Computed values

LaMgAl$_3$O$_7$ [Cmm2] by DFT (r2SCAN) → density 3.96 g cm⁻³, energy relative to competing phases 149 meV atom⁻¹, E$_{coh}$ 6.28 eV per atom
ErTa$_7$O$_{19}$ [P$\bar{6}$c2] by DFT (r2SCAN) → density 8.71 g cm⁻³, energy relative to competing phases 1 meV atom⁻¹
Pb$_2$CdI$_6$ [P$\bar{3}$1m] by r²SCAN+rVV10 → density 5.85 g cm⁻³, energy relative to competing phases 11 meV atom⁻¹, E$_{coh}$ 2.52 eV per atom
Ca5Ta4O15 [P-3c1] by DFT (r2SCAN) → density 6.39 g cm⁻³, energy relative to competing phases 59 meV atom⁻¹, E$_{coh}$ 6.81 eV per atom
Ca$_3$BeCo$_{16}$O$_{32}$ [P1] by r²SCAN+U → density 4.56 g cm⁻³, energy relative to competing phases 94 meV atom⁻¹
ZrGe$_2$O$_6$ [P$\bar{3}$1m] by DFT (r2SCAN) → density 5.87 g cm⁻³, energy relative to competing phases 35 meV atom⁻¹, E$_{coh}$ 5.83 eV per atom
Hf$_3$Ta$_2$Ge$_3$ [P6$_3$/mcm] by DFT (r2SCAN) → density 12.89 g cm⁻³, energy relative to competing phases 16 meV atom⁻¹, E$_{coh}$ 6.51 eV per atom, electronic DOS g(E$_F$) 0.51 per eV per atom
Y$_2$Pd$_5$Zn$_5$ [Pmmm] by DFT (r2SCAN) → density 8.42 g cm⁻³, energy relative to competing phases 19 meV atom⁻¹, E$_{coh}$ 3.70 eV per atom, electronic DOS g(E$_F$) 0.44 per eV per atom
CuIn$_2$AsTe$_2$ [I$\bar{4}$m2] by r²SCAN+rVV10 → density 5.88 g cm⁻³, energy relative to competing phases 2 meV atom⁻¹, E$_{coh}$ 3.24 eV per atom
diphosphorus triselenide (P$_2$Se$_3$) [P2$_1$/c] by r²SCAN+rVV10 → density 3.93 g cm⁻³, energy relative to competing phases -2 meV atom⁻¹, E$_{coh}$ 3.11 eV per atom
Cs$_3$PdBr$_5$ [P4/mbm] by r²SCAN+rVV10 → density 4.33 g cm⁻³, energy relative to competing phases 26 meV atom⁻¹, E$_{coh}$ 3.09 eV per atom
LiWO$_2$(AsO$_4$) [Pna2$_1$] by DFT (r2SCAN) → density 5.85 g cm⁻³, energy relative to competing phases 47 meV atom⁻¹, E$_{coh}$ 5.21 eV per atom
AgTi$_{15}$N$_8$ [Cm], no spin by DFT (r2SCAN) → density 5.22 g cm⁻³, E$_{coh}$ 5.93 eV per atom, electronic DOS g(E$_F$) 0.50 per eV per atom
Sr$_8$CeZr$_7$O$_{24}$ [P$\bar{1}$] by r²SCAN0 → density 5.56 g cm⁻³, energy relative to competing phases 12 meV atom⁻¹
Ba$_2$ZnAs$_2$ [Ibam] by r²SCAN+rVV10 → density 5.39 g cm⁻³, energy relative to competing phases -57 meV atom⁻¹, E$_{coh}$ 3.62 eV per atom
Y$_3$In [P6$_3$/mmc] by DFT-PBEsol → density 5.76 g cm⁻³, energy relative to competing phases 17 meV atom⁻¹, electronic DOS g(E$_F$) 1.59 per eV per atom